Simulation summary

| formula | symmetry | case | functional | formation energy (charge +1, Fermi level at VBM) [eV] | formation energy (charge -1, Fermi level at VBM) [eV] |
|---|---|---|---|---|---|
| La3YO6 (lanthanum yttrium oxide) | R-3, no. 148 | point defect H_{i}, in the growth environment that most promotes this defect | r²SCAN with HSE06 band edges | -1.88 | 4.67 |